According to r2SCAN+rVV10, rhombohedral TlCdSbTe3 (R3m, No. 160) has a formation energy from the elements of -0.3 eV/atom.
According to r2SCAN+U, Mn2FeMoO6 (P1) has a calculated density of 5.32 g/cm3.
According to PBEsol+DMFT at 600 K with a fixed double counting, paramagnetic, ThMnCo4 (Cmmm) (double counting: fixed, kelvin: 600) has a charge gap of the paramagnetic DMFT solution of 0.0 eV, a maximum single-axis long-lived local moment of the paramagnetic phase from DMFT of 3.4 μB and a max. local √⟨m_z²⟩ (DMFT) of 3.61 μB.
According to r2SCAN+rVV10, monoclinic Hf2SbS5I (C2/m, No. 12) has a calculated density of 5.52 g/cm3, an energy above the convex hull of competing phases of 37 meV per atom and a cohesive energy per atom of 4.96 eV/atom.
At the hybrid DFT (HSE06) level, half-Heusler LuNiSb (F-43m, No. 216) shows a calculated minimum direct band gap of 1.48 eV.
According to DFT (r2SCAN), monoclinic CsTcH8 (P2/m, No. 10) has a QTAIM atomic charge q(H) of -0.23 e.
According to DFT (r2SCAN), tetragonal MnRuIr (P4/mmm, No. 123) has a maximum atomic magnetic moment μ_max of 3.47 μB, a μ_0M of 0.00 T, an abs(P(E_F)) of 0.0 % and an energy of the lowest non-ferromagnetic order relative to the ferromagnetic state of -361 meV per magnetic atom.
According to r2SCAN+D3, SrCl2·2H2O (C2/c) has a calculated E_g of 6.0 eV.
According to r2SCAN+rVV10, triclinic WOCl3 (P-1, No. 2) has a bulk modulus K of 22 GPa.
According to DFT (r2SCAN), trigonal Co4H (P-3m1, No. 164) has a magnetic moment per atom of 1.4 μB per atom.
At the DFT (r2SCAN) level, hexagonal Hf6FeTe2 (P-62m, No. 189) shows a formation energy from the elements of -0.4 eV/atom.
At the DFT (r2SCAN) level, cubic ZrAuGa (F-43m, No. 216) shows a formation energy from the elements of -0.6 eV/atom.
According to DFT (r2SCAN), orthorhombic YPtSi (Pnma, No. 62) has a calculated density of 9.27 g/cm3, a cohesive energy per atom of 6.11 eV/atom and an electronic DOS g(E_F) of 0.405 per eV per atom.
According to DFT (r2SCAN), tetragonal SrNi2As2 (I4/mmm, No. 139) has a modulus of rigidity of 33 GPa and a tensile modulus of 84 GPa.
At the r2SCAN+U level, orthorhombic CsCrVF5 (Imma, No. 74) shows a calculated E_g of 0.9 eV.
At the r2SCAN+U level, tetragonal PrCrO4 (I4_1/amd, No. 141) (remark: 4f moments left out) shows a maximum atomic magnetic moment μ_max of 0.75 μB, a μ_0M of 0.00 T and an energy of the lowest non-ferromagnetic order relative to the ferromagnetic state of -10 meV per magnetic atom.
According to r2SCAN+U, rhombohedral KLi2MnF6 (R-3, No. 148) has a volume per atom of 12 Å^3/atom.
At the DFT (PBE) level, LiH (Fm-3m) shows a formation energy from the elements of -0.4 eV/atom. In experiments on LiH (Fm-3m), the formation enthalpy is -90.54 kJ/mol (298.15 K).
At the DFT (r2SCAN) level, hexagonal ScTe (P6_3/mmc, No. 194) (NSP calculation) shows a bulk modulus K of 69 GPa.
According to DFT (PBE), ZnIrF7 (C2/m) has a formation energy from the elements of -1.7 eV/atom.
At the DFT (r2SCAN) level, rhombohedral VCO3 (R-3c, No. 167) shows a formation energy from the elements of -1.9 eV/atom.
According to DFT (r2SCAN), tetragonal Na2EuSiO4 (I-42m, No. 121) has a volume per atom of 13 Å^3/atom.
According to DFT (r2SCAN), LiMg2Cu3 (Cmmm) has a calculated density of 4.75 g/cm3, an energy above the convex hull of competing phases of 100 meV per atom, a cohesive energy per atom of 2.78 eV/atom and an electronic DOS g(E_F) of 0.30 per eV per atom.
According to DFT (r2SCAN), Mn2FePd5As (I-4m2) has a volume per atom of 15 Å^3/atom.
According to DFT (r2SCAN), orthorhombic Sr3Pb2O7 (Cmc2_1, No. 36) has a volume per atom of 16 Å^3/atom.
According to r2SCANh, rhombohedral RaTiO3 (R3m, No. 160) has a magnetic moment per atom of 0.0 μB per atom.
According to r2SCANh, trigonal NaCuNb2S4 (P3m1, No. 156) has a magnetic moment per atom of 0.0 μB per atom.
According to DFT (r2SCAN), V3Co3Ni2Pt4 (I-4m2) has a calculated E_g of 0.0 eV.
According to r2SCAN+D4, rhombohedral AlAsO3 (R-3, No. 148) has a formation energy from the elements of -2.3 eV/atom.
According to DFT (PBE), AgAuF8 (C2/m) has a maximum atomic magnetic moment μ_max of 0.60 μB and a μ_0M of 0.13 T.
According to the learned potential PET-OMATPES, at its own relaxed structure and not DFT's, trigonal CsV3Sn3Sb2 (P3m1, No. 156) has a volume after relaxation with a machine-learning potential only of 28.42 Å^3/atom, a MLIP formation energy of the MLIP-relaxed structure of -0.217 eV/atom and an energy above the hull after geometry optimization with a machine-learning force field alone of 50 meV per atom.
At the DFT (r2SCAN) level, hexagonal VRe3Ru2 (P-62m, No. 189) shows a maximum atomic magnetic moment μ_max of 0.77 μB, a μ_0M of 0.15 T, an abs(P(E_F)) of 12 % and an energy of the lowest non-ferromagnetic order relative to the ferromagnetic state of 4.1 meV per magnetic atom.